Simulation summary

| Formula | Space group | System | Method | Remark | Result | lab value |
|---|---|---|---|---|---|---|
| monoclinic strontium metatantalate | C2/m | - | r2SCAN | - | a 9.983 Å; lattice constant b 3.864 Å; length of lattice vector c 7.558 Å; density ρ 6.848 g/cm^3; mean NN distance 1.946 Å; lattice angle β of the conventional cell 114.9 deg | - |
| cubic SrThF6 | Fm-3m | - | r2SCAN | - | a 9.311 Å; density ρ 3.568 g/cm^3; mean NN distance 2.260 Å | - |
| tetragonal Ti2ZrVGe2 | P-4m2 | biaxially strained by -0.5% in the (001) plane | r2SCAN | - | a 3.704 Å; length of lattice vector c 7.287 Å; density ρ 6.365 g/cm^3; mean NN distance 2.619 Å; shortest Ge–neighbor distance in the first coordination shell 2.618 Å; maximum distance from Ge to its first-shell neighbors 2.748 Å | - |
| monoclinic TaPtS3Se | Pm | - | r²SCAN+D3(BJ) | - | a 5.728 Å; lattice constant b 3.477 Å; length of lattice vector c 5.914 Å; density ρ 7.772 g/cm^3; mean NN distance 2.421 Å; average distance from Ta to its 8 nearest neighbors 2.638 Å | - |
| orthorhombic Ga4PAsSb2 | Pmm2 | - | r2SCAN | - | a 4.132 Å; lattice constant b 8.266 Å; length of lattice vector c 5.856 Å; density ρ 5.217 g/cm^3; mean NN distance 2.482 Å | - |
| tetragonal PdAu2Zn | P4mm | - | r2SCAN | doubtful: two programs disagree under PBEsol | a 2.953 Å; length of lattice vector c 7.251 Å | - |
| ZrGeO4 | I41/a | -1.5% biaxial strain in the (001) plane | HSE06 | - | a 4.789 Å; length of lattice vector c 10.70 Å; density ρ 6.169 g/cm^3; mean NN distance 1.816 Å; shortest O–neighbor distance in the first coordination shell 1.757 Å; maximum distance from O to its first-shell neighbors 1.757 Å | unstrained ZrGeO4 (scheelite type, I41/a): a = 4.87, c = 10.57 Å |
| AgHS | Aem2 | -1.5% biaxial strain in the (100) plane | HSE06+D3 | - | a 4.835 Å; lattice constant b 7.459 Å; length of lattice vector c 6.323 Å; density ρ 4.105 g/cm^3; mean NN distance 1.689 Å; shortest Ag–neighbor distance in the first coordination shell 2.367 Å | - |